When interstitial Ar in Mo3Al [Pm-3n] (most stable site, Ar next to 3 Mo and 2 Al, Ar taken from Ar gas) is calculated with RPBE on rescaled r2SCAN geometries (remark: not checked against measurements), the solution energy (without zero-point energy) is 12.57 eV and the solution energy (with zero-point energy from r2SCAN) is 12.62 eV.
We ran r2SCAN on Cd_Al in hexagonal vanadium aluminium carbide [P63/mmc, #194] (remark: not checked against measurements) and found that its solution energy (against bulk Cd and bulk Al) is 1.30 eV.
We ran optB86b-vdW on r2SCAN geometries on Mn_i in hexagonal niobium diboride [P6/mmm, #191] (remark: not checked against measurements; it pushes an atom of B off its site) and found that its solution energy (against bulk Mn) is 5.55 eV.
When a vanadium-for-Mo substitution in tetragonal moly disilicide [I4/mmm, #139] is calculated with optB86b-vdW on r2SCAN geometries (remark: not checked against measurements; may not be converged with the cell's size), the solution energy (against bulk V and bulk Mo) is 0.13 eV.
When Sn_P in hexagonal molybdenum monophosphide [P-6m2, #187] is calculated with PBEsol on r2SCAN geometries (remark: not checked against measurements), the solution energy (against bulk Sn and bulk P) is 3.20 eV.
When Rh on Cu's site in Cu [Fm-3m] is calculated with optB86b-vdW on r2SCAN geometries (remark: not checked against measurements), the solution energy (against bulk Rh) is 0.03 eV.
When Co_Ir in tetragonal iridium(IV) oxide [P42/mnm, #136] (chemical potentials bounded by the elemental phases or spontaneous vacancy formation, competing compounds not considered) is calculated with RPBE on r2SCAN geometries (remark: not checked against measurements), the solution energy (Ir-rich, Co from bulk Co) is -0.56 eV and the solution energy (O-rich, Co from bulk Co) is -2.39 eV.
We ran DD-PBE0 on r2SCAN geometries on an additional sodium atom in the amorphous Sc2O3 matrix (net charge +1, Fermi energy at midgap, cell average over ground-state sites) (remark: not checked against measurements; a learned potential made the glass) and found that its solution energy (against a free Na atom) is -2.04 eV.
We ran PBE0-D3(BJ) on r2SCAN+rVV10 geometries on one Ne atom in non-crystalline GeS2 (most stable location in one simulation box, center-to-nearest-atom distance in undisturbed glass: 3.22 Å, shortest contact: Ne···S 3.23 Å) (remark: not checked against measurements; a learned potential made the glass; a lower site may be missing) and found that its solution energy (from the free gas, negative if bound) is -0.07 eV.
When Be_Nb in tetragonal niobium trialuminide [I4/mmm, #139] is calculated with RPBE on r2SCAN geometries (remark: not checked against measurements), the solution energy (against bulk Be and bulk Nb) is 3.49 eV.
We ran PBEsol on rescaled r2SCAN geometries on the V_N–H complex in tetragonal Nb4N3 [I4/mmm, #139] (most favorable of the nonequivalent N sites, H in 6-fold Nb coordination, counting the cost of creating the vacancy, chemical potentials of H from gaseous H2 and of N from its elemental phase) (remark: not checked against measurements; a site further from the vacancy may bind it more) and found that its solution energy (without zero-point energy) is 1.93 eV and its solution energy (with zero-point energy from r2SCAN) is 1.98 eV.
We ran PBEsol on r2SCAN geometries on an extra Ir atom in amorphous SiO2 of ordinary density, built by bond switching (charge 0, mean over cells' lowest sites) (remark: not checked against measurements; the glass is a bond-switching model) and found that its solution energy (against bulk Ir) is 5.09 eV and its solution energy (against a free Ir atom) is -3.28 eV.